DFT results

We ran ωB97M-V/SMD//B3LYP-D4 on the Si-H bond of Si(SiH3)2(OH)-H, a model cluster for silicon, oxidized by aqueous peroxyacetic acid in the presence of HF (3 further explicit H2O molecules, [etchant] 1 M, preassociated, alternative path, one-step oxidation pathway) (remark: this method missed its lab check; probably too high, as this functional overestimates saddles with a long O-O bond) and found that its effective activation Gibbs energy at 25 °C (maximum rise above the lowest preceding minimum, reactants included) is 134.5 kJ mol⁻¹.

When Si-O hydrolysis in SiF3-OSi(NH2)3 (SiON cluster model, aqueous, H3PO4-assisted) (3 additional explicit H₂O, etchant at 1 mol L⁻¹, alternative pathway (associative) rather than the lowest found) is calculated with ωB97M-V/SMD//B3LYP-D4 (remark: this method missed its lab check; rough, as a constrained structure stands in for a saddle), the effective activation Gibbs energy at 25 °C (maximum rise above the lowest preceding minimum, reactants included) is 44.8 kJ mol⁻¹.

When the aqueous cleavage of the Si-Ge bond of Si(OH)2-Ge on an edge of a ten-atom cage cut from silicon and capped with H, as on a (100) face, with Si elsewhere (a cluster model of SiGe) by HF2⁻ (3 further explicit waters, etchant at 1 mol/L, associative path) is calculated with PBE0-D3(BJ)/SMD//B3LYP-D4 (remark: this method missed its lab check; ωB97M-V's barriers for Ge and SiGe are far above those from measured etch rates), the effective activation Gibbs energy at 25 °C (maximum rise above the lowest preceding minimum, reactants included) is 46.0 kJ mol⁻¹ and the log10 of the Eyring rate constant per bond (s⁻¹) at 25 °C and 1 M etchant is 4.7.

When Ga-N bond breaking by H2O in the water-solvated GaF2(H2O)-NHGa(OH)2(H2O) cluster model of GaN (hydrolysis in pure water, 3 additional explicit water molecules) is calculated with ωB97M-V/C-PCM//B3LYP-D4 (remark: this method missed its lab check; the metal has fewer neighbors than in many solids, so may react far more easily than its film; the metal may hold too few waters; ωB97M-V's barriers on metals are below measured ones; forms with a further bridge, which can be much lower, were left out), the effective activation Gibbs energy at 25 °C (maximum rise above the lowest preceding minimum, reactants included) is 40.9 kJ mol⁻¹ and the base-10 logarithm of the per-bond Eyring rate (s⁻¹) in neat water at 25 °C is 5.6.

We ran ωB97M-V/C-PCM//B3LYP-D4 on the wet-etch step in which HF in water breaks the Sc-O bond of the Sc2O3 cluster model Sc(OH)2(H2O)-OSc(OH)2(H2O) (3 added explicit waters, c(etchant) = 1 mol/L, via initial addition of the new group to the metal) (remark: this method missed its lab check; the metal has fewer neighbors than in many solids, so may react far more easily than its film; the metal may hold too few waters; ωB97M-V's barriers on metals are below measured ones; forms with a further bridge, which can be much lower, were left out) and found that its effective activation Gibbs energy at 25 °C (maximum rise above the lowest preceding minimum, reactants included) is 38.4 kJ mol⁻¹ and its log10 of the Eyring rate constant per bond (s⁻¹) at 25 °C and 1 M etchant is 6.1.

We ran ωB97M-V/C-PCM//B3LYP-D4 on the aqueous cleavage of the Zn-O bond of Zn(OH)(H2O)2-OGa(OH)2(H2O) (a cluster model of an oxide of In, Ga, Zn or Sn, such as IGZO or ITO) by HF with H3O⁺ (3 additional H2O treated explicitly, pre-associated etchant at 1 mol dm⁻³, initial addition of the new group to the metal as an alternative to the lowest route found) (remark: this method missed its lab check; the metal has fewer neighbors than in many solids, so may react far more easily than its film; the metal may hold too few waters; ωB97M-V's barriers on metals are below measured ones; forms with a further bridge, which can be much lower, were left out) and found that its effective activation Gibbs energy at 25 °C (maximum rise above the lowest preceding minimum, reactants included) is 45.8 kJ mol⁻¹.

We ran PBE0-D3(BJ)/SMD//B3LYP-D4 on the aqueous cleavage of the Ge-Ge bond of Ge(OGeH3)(GeH3)2-GeH3 (a cluster model of germanium under its native oxide) by HF2⁻ (3 further explicit waters, etchant at 1 mol/L, direct path with no adduct) (remark: this method missed its lab check; ωB97M-V's barriers for Ge and SiGe are far above those from measured etch rates) and found that its effective activation Gibbs energy at 25 °C (maximum rise above the lowest preceding minimum, reactants included) is 128.2 kJ mol⁻¹ and its log10 of the Eyring rate constant per bond (s⁻¹) at 25 °C and 1 M etchant is -9.7.

We ran LC-ωPBE-D3(BJ)/SMD//B3LYP-D4 on the aqueous cleavage of the Ge-Ge bond of Ge(OH)-Ge at a corner of a ten-atom cage cut from germanium and capped with H, as on a (111) face (a cluster model of germanium) by water (alternative direct route with no adduct rather than the lowest route found, in neat water with 3 additional explicit waters) (remark: this method missed its lab check; rough, as a constrained structure stands in for a saddle; ωB97M-V's barriers for Ge and SiGe are far above those from measured etch rates) and found that its effective activation Gibbs energy at 25 °C (maximum rise above the lowest preceding minimum, reactants included) is 163.2 kJ mol⁻¹.

When the aqueous cleavage of the Si-O bond of Si(CH3)2-O in the ring Si(CH3)2O(SiH2O) (a cluster model of a low-k organosilicate) by acid hydrolysis with H3O⁺ (associative pathway, 3 additional explicit waters, etchant concentration 1 mol/L) is calculated with ωB97M-V/SMD//B3LYP-D4 (remark: this method missed its lab check; probably too high, as the hydronium must stay beside the bond), the effective activation Gibbs energy at 25 °C (maximum rise above the lowest preceding minimum, reactants included) is 47.8 kJ mol⁻¹, the log10 of the Eyring rate constant per bond (s⁻¹) at 25 °C and 1 M etchant is 4.4 and the log_10 of the per-bond second-order Eyring rate constant (M⁻¹ s⁻¹) at 25 °C in the dilute limit is 4.4.

We ran ωB97M-V/C-PCM//B3LYP-D4 on aqueous-phase HF2⁻ attack cleaving the Sn–N linkage of the Sn(OH)3-NHSn(OH)3 cluster representing an oxidized tin nitride surface (3 added explicit waters, c(etchant) = 1 mol/L, via initial addition of the new group to the metal) (remark: this method missed its lab check; the metal has fewer neighbors than in many solids, so may react far more easily than its film; the metal may hold too few waters; ωB97M-V's barriers on metals are below measured ones; forms with a further bridge, which can be much lower, were left out) and found that its effective activation Gibbs energy at 25 °C (maximum rise above the lowest preceding minimum, reactants included) is 73.2 kJ mol⁻¹ and its log10 of the Eyring rate constant per bond (s⁻¹) at 25 °C and 1 M etchant is 0.0.

We ran LC-ωPBE-D3(BJ)/SMD//B3LYP-D4 on the aqueous cleavage of the Si-Ge bond of SiH-Ge at a corner of a ten-atom cage cut from silicon and capped with H, as on a (111) face, with Si elsewhere (a cluster model of SiGe) by HF (3 further explicit waters, etchant at 1 mol/L, an alternative to the lowest path found, direct path with no adduct) (remark: this method missed its lab check; ωB97M-V's barriers for Ge and SiGe are far above those from measured etch rates) and found that its effective activation Gibbs energy at 25 °C (maximum rise above the lowest preceding minimum, reactants included) is 135.6 kJ mol⁻¹.

When Si–N bond cleavage by aqueous H2F3⁻ in the silicon nitride cluster model Si(NH2)F2-N(SiH3)2 (associative pathway, 3 additional explicit waters, etchant concentration 1 mol/L) is calculated with PBE0-D3(BJ)/SMD//B3LYP-D4 (remark: this method missed its lab check; ωB97M-V's Si-N barriers are far below those from measured etch rates), the effective activation Gibbs energy at 25 °C (maximum rise above the lowest preceding minimum, reactants included) is 38.4 kJ mol⁻¹ and the log10 of the Eyring rate constant per bond (s⁻¹) at 25 °C and 1 M etchant is 6.1.

When the aqueous cleavage of the Si-B bond of SiF3-BH3⁻ (a cluster model of boron-doped silicon) by HF (associative pathway, 3 additional explicit waters, etchant concentration 1 mol/L) is calculated with ωB97M-V/C-PCM//B3LYP-D4 (remark: this method missed its lab check), the effective activation Gibbs energy at 25 °C (maximum rise above the lowest preceding minimum, reactants included) is 124.9 kJ mol⁻¹ and the log10 of the Eyring rate constant per bond (s⁻¹) at 25 °C and 1 M etchant is -9.1.

When the aqueous cleavage of the Si-O bond of Si(OH)F2-OSiH3 (a cluster model of SiO2) by F⁻ (4 further explicit waters, etchant at 1 mol/L, an alternative to the lowest path found, associative path) is calculated with r2SCAN-D4/SMD//B3LYP-D4 (remark: this method missed its lab check; the vibrations don't confirm a saddle), the effective activation Gibbs energy at 25 °C (maximum rise above the lowest preceding minimum, reactants included) is 55.2 kJ mol⁻¹.

When the Ge–O cleavage reaction GeF3–OSi(OH)3 + H2O2 in water (germanium silicate cluster model, O–O bond unbroken) (associative pathway, 3 additional explicit waters, etchant concentration 1 mol/L) is calculated with ωB97M-V/SMD//B3LYP-D4 (remark: this method missed its lab check; counts from a minimum that may not be reached), the Δ‡G at 25 °C (greatest increase from the reactants or any preceding local minimum, counting those off the path) is 46.8 kJ mol⁻¹ and the log10 of the Eyring rate constant per bond (s⁻¹) at 25 °C and 1 M etchant is 4.6.

We ran PBE0-D3(BJ)/SMD//B3LYP-D4 on the aqueous Al(OH)F(H2O)-OAl(OH)2(H2O) + H2O2 reaction (Al–O cleaved, etchant O–O bond preserved, Al2O3 cluster model) (3 added explicit waters, c(etchant) = 1 mol/L, via initial addition of the new group to the metal) (remark: this method missed its lab check; the metal has fewer neighbors than in many solids, so may react far more easily than its film; the metal may hold too few waters; ωB97M-V's barriers on metals are below measured ones; forms with a further bridge, which can be much lower, were left out) and found that its effective activation Gibbs energy at 25 °C (maximum rise above the lowest preceding minimum, reactants included) is 45.0 kJ mol⁻¹ and its log10 of the Eyring rate constant per bond (s⁻¹) at 25 °C and 1 M etchant is 4.9.

When the wet-etch step in which HF in water breaks the In-P bond of the InP cluster model In(OH)2(H2O)-PH2 (2 added explicit waters, c(etchant) = 1 mol/L, via initial addition of the new group to the metal) is calculated with ωB97M-V/SMD//B3LYP-D4 (remark: this method missed its lab check; the metal has fewer neighbors than in many solids, so may react far more easily than its film; the metal may hold too few waters; ωB97M-V's barriers on metals are below measured ones), the Δ‡G at 25 °C (greatest increase from the reactants or any preceding local minimum, counting those off the path) is 95.8 kJ mol⁻¹ and the log10 of the Eyring rate constant per bond (s⁻¹) at 25 °C and 1 M etchant is -4.0.

We ran r2SCAN-D4/SMD//B3LYP-D4 on H3O⁺-assisted hydrolysis of the W–N bond of WO2(OH)-NHWO2OH (a model cluster for the oxidized tungsten nitride surface) in water (3 additional explicit water molecules, 1 M etchant, hydrolysis) (remark: this method missed its lab check; the metal has fewer neighbors than in many solids, so may react far more easily than its film; the metal may hold too few waters; ωB97M-V's barriers on metals are below measured ones; forms with a further bridge, which can be much lower, were left out) and found that its effective activation Gibbs energy at 25 °C (maximum rise above the lowest preceding minimum, reactants included) is 36.5 kJ mol⁻¹ and its log10 of the Eyring rate constant per bond (s⁻¹) at 25 °C and 1 M etchant is 6.4.

We ran ωB97M-V/C-PCM//B3LYP-D4 on the aqueous-phase reaction in which the HO2⁻ anion oxidizes the Si-H bond of a Si(SiH3)3-H cluster used to model silicon (explicit solvation by 2 extra waters, 1 molar etchant, oxidation in more than one elementary step) (remark: this method missed its lab check; probably too high, as this functional overestimates saddles with a long O-O bond) and found that its effective activation Gibbs energy at 25 °C (maximum rise above the lowest preceding minimum, reactants included) is 88.8 kJ mol⁻¹ and its log10 of the Eyring rate constant per bond (s⁻¹) at 25 °C and 1 M etchant is -2.8.

We ran r2SCAN-D4/SMD//B3LYP-D4 on Si–O bond cleavage in Si(CH2CH2CF3)(CH3)2-OSiH3 (silylated oxide or low-k film cluster model) by OH⁻ in aqueous solution (associative pathway, 3 additional explicit waters, etchant concentration 1 mol/L) (remark: this method missed its lab check) and found that its effective activation Gibbs energy at 25 °C (maximum rise above the lowest preceding minimum, reactants included) is 70.9 kJ mol⁻¹ and its log10 of the Eyring rate constant per bond (s⁻¹) at 25 °C and 1 M etchant is 0.4.

When the aqueous VO(OH)2-OVO(OH)2 + H2O2 reaction (V–O cleaved, etchant O–O bond preserved, V2O5 cluster model) (3 added explicit waters, c(etchant) = 1 mol/L, via initial addition of the new group to the metal) is calculated with ωB97M-V/C-PCM//B3LYP-D4 (remark: this method missed its lab check; the metal has fewer neighbors than in many solids, so may react far more easily than its film; the metal may hold too few waters; ωB97M-V's barriers on metals are below measured ones; forms with a further bridge, which can be much lower, were left out), the effective activation Gibbs energy at 25 °C (maximum rise above the lowest preceding minimum, reactants included) is 51.4 kJ mol⁻¹ and the log10 of the Eyring rate constant per bond (s⁻¹) at 25 °C and 1 M etchant is 3.8.

When Si–C bond cleavage by H3PO4 in the low-k organosilicate cluster model Si(OH)2F-CH3 in aqueous solution (associative pathway, 3 additional explicit waters, etchant concentration 1 mol/L) is calculated with ωB97M-V/C-PCM//B3LYP-D4 (remark: this method missed its lab check), the effective activation Gibbs energy at 25 °C (maximum rise above the lowest preceding minimum, reactants included) is 166.8 kJ mol⁻¹ and the log10 of the Eyring rate constant per bond (s⁻¹) at 25 °C and 1 M etchant is -16.4.

When the aqueous reaction in which HF breaks the Ge-Ge bond of the Ge model cluster Ge(GeH3)(OH)2-GeH3 (associative pathway, 4 additional explicit waters, etchant concentration 1 mol/L) is calculated with r2SCAN-D4/SMD//B3LYP-D4 (remark: this method missed its lab check; ωB97M-V's barriers for Ge and SiGe are far above those from measured etch rates), the effective activation Gibbs energy at 25 °C (maximum rise above the lowest preceding minimum, reactants included) is 121.4 kJ mol⁻¹ and the log10 of the Eyring rate constant per bond (s⁻¹) at 25 °C and 1 M etchant is -8.5.

We ran r2SCAN-D4/SMD//B3LYP-D4 on Ge-O bond breaking in the cluster Ge(GeH3)3-OGeH3, modelling the native oxide of germanium, by HF2⁻ in aqueous solution (associative pathway, 3 additional explicit waters, etchant concentration 1 mol/L) (remark: this method missed its lab check) and found that its effective activation Gibbs energy at 25 °C (maximum rise above the lowest preceding minimum, reactants included) is 65.4 kJ mol⁻¹ and its log10 of the Eyring rate constant per bond (s⁻¹) at 25 °C and 1 M etchant is 1.3.